First-principles data

zinc-blende InP in F-43m
functional: DFT (r2SCAN)
directional harmonic mean hole mass ⟨1/m_h*⟩⁻¹: 0.167 m_0
experiment: hole mass 0.6 m_e (300 K)